Calculated properties

Calculations on amorphous zirconium-nickel-molybdenum (72 at.% Zr, 22 at.% Ni and 6 at.% Mo) with DFT-r2SCAN (remark: a learned potential made the glass) yield a Young's modulus of 58.733 GPa.

Calculations on iron rhodium (100) [Pm-3m] grown on iridium(100) [Fm-3m] with r2SCAN+rVV10 (remark: the work of separation and contact potential missed their lab checks) yield a work function difference (FeRh minus Ir) of -2.11 eV.

With DFT-r2SCAN, we obtain for GaIrO₄ (P2₁/c) an Ir quadrupolar coupling constant C_Q (absolute value) of 559 MHz and a maximum iridium nuclear quadrupole resonance (NQR) frequency of 301 MHz.

Calculations on a vanadium dopant on an antimony site in AgGeSbO₅ (C2/c) (optimal growth conditions for forming the defect) with r2SCAN with HSE06 band edges yield an E_f(q = 0, E_F = E_VBM) of 0.98 eV and an E_f(q = -1, E_F = E_VBM) of 2.78 eV.

With r2SCAN+SOC, we obtain for Fe2Ni3Rh4 (C2/m) a magnetic anisotropy constant K of 0.71 MJ/m³, a magnetocrystalline anisotropy energy of 0.10 meV per magnetic atom, a magnetocrystalline anisotropy field μ₀H_A of 1.5 T, a magnetic hardness parameter of 0.77 and a theoretical (BH)_max of 302 kJ/m³.

Calculations on La on Ba's site in BaV2TeO8 (P21/c) with r2SCAN with HSE06 band edges (remark: further charges may be stable) yield a classical hole capture barrier (q = 0) of 0.69 eV.

Calculations on Ba₆PtCu (R-3) with DFT-r2SCAN yield a DOS at E_F with SOC of 0.77 per eV per atom.

Calculations on a neutral silicon vacancy (V(Si)) in BaHfSi₃O₉ (P-6c2) (silicon chemical potential at its upper limit) with DFT-r2SCAN yield a formation energy of the unrelaxed defect of 16.46 eV and a total magnetic moment change ΔM of 2 Bohr magnetons.

Calculations on K₆OCl₃ (R-3c) with r2SCAN+rVV10 yield an average volume of potassium atoms by Bader partitioning of 23.7 Å^3, an average volume of oxygen atoms by Bader partitioning of 19.3 Å^3 and an average volume of chlorine atoms by Bader partitioning of 40.3 Å^3.

Calculations on a hydrogen self-interstitial (Hᵢ) in MgMoO₄·H₂O (P-1) with DFT-HSE06 yield a (+/0) level relative to the valence band maximum of 4.11 eV, a donor ionization energy (+/0) of 1.59 eV, an acceptor ionization energy (0/-) of 4.90 eV and a (0/-) level's depth below the conduction band minimum of 0.79 eV.

With DFT-r2SCAN, we obtain for AlAs (P4₂/mnm) a hole polaron effective mass of 0.53 m_0.

Calculations on Mg₃V₂O₈ (Cmce) with DFT-r2SCAN yield a hole polaron effective mass of 15 m_0.

Calculations on hydrogen at an interstitial site (Hᵢ) in orthorhombic MgB₁₂C₂ (optimal growth conditions for forming the defect) with r2SCAN with HSE06 band edges yield a formation energy (E_F = E_g/2) of 2.00 eV.

Calculations on AcCoPuO6 (C2) with r2SCAN+U yield an absolute local spin moment on Co including SOC of 2.60 Bohr magnetons and an absolute local spin moment on Pu including SOC of 1.08 Bohr magnetons.

With r2SCAN+SOC, we obtain for Ni₂PdPt (Cmmm) a Pd orbital magnetic moment (spin quantization axis along b) of 0.022 Bohr magnetons, a Pt orbital magnetic moment (spin quantization axis along b) of 0.083 Bohr magnetons, a Ni orbital magnetic moment (spin quantization axis along a) of 0.047 Bohr magnetons and a Pt orbital magnetic moment (spin quantization axis along a) of 0.086 Bohr magnetons.

With r2SCAN with HSE06 band edges, we obtain for a vanadium self-interstitial in Ba₂VN₃ (Cmce) (remark: further charges may be stable) a classical hole capture barrier (q = +2) of 0.40 eV.